Computed values

r2SCAN gives orthorhombic AgCaIn2 [Cmcm] a bulk modulus of 55 GPa.
r2SCAN gives Co2BeGe [Fm-3m] a heat of formation of -0.18 eV per atom.